formula  system  theory  remark  quadrupole coupling C_Q of ¹⁷O [MHz]
amorphous InGaZnO4  O atom (bonded to 1 In, 1 Ga and 1 Zn; 4.00 Å from the defect) at an O vacancy holding two H (charge 0; as one H on metal and a hydroxyl; the missing O was bonded to 3 In; nearest metals In at 2.0 Å, In at 2.1 Å, In at 2.3 Å, Zn at 3.0 Å and Zn at 3.2 Å)  HSE06 on r²SCAN geometries  such values missed their lab check; a learned potential made the glass; it may ionize in a larger cell; includes a lasting rearrangement of the glass  3.80